DFT results

* YLuSi$_2$O$_7$ (C2): DFT (r2SCAN) average of the 4 shortest interatomic distances from the Si site 1.631 Å
* AgAlSiS$_4$ (C2): hybrid DFT (HSE06) average of the 4 shortest interatomic distances from the Si site 2.138 Å